Simulation summary

When KSc2F7 (Cmmm) is calculated with r²SCAN, of the electrons alone, at long wavelengths, the refr. index is 1.514 and the double refraction is 0.032.
We ran r²SCAN+D4 on BiCdAsBr2 (No. 156) and found that its E_f is -0.60 eV per atom.
When LiPbSb (No. 216) is calculated with r²SCAN, the computed smallest valence-to-conduction band separation at the same k-point is 0.50 eV.
We ran r²SCAN on CsSb2F7 (No. 3) (no spin) and found that its E_f is -2.59 eV per atom.
We ran r²SCAN on titanium(III) oxyfluoride (No. 31) and found that its maximum phonon frequency ω_max at the Gamma point (no NAC) is 678 cm-1, its frequency of the lowest-lying optical mode is 109 cm-1 and its root mean square phonon frequency ω_rms is 342 cm-1.
We ran r²SCAN on KPo2 (No. 227) and found that its net magnetization is 0.00 μB/atom.
We ran r²SCAN on tin monotelluride (No. 62) and found that its energy width of the hyperbolic regime is 0.00 eV, its chroma √(a*² + b*²) is 1, its L* is 84, its a* (+ red, − green) is 0.00, its b* is 1 and its flat-surface absorptance averaged over the solar spectrum is 41 %.
When ZrReSi (P-62m) is calculated with r²SCAN, the E_f is -0.83 eV per atom.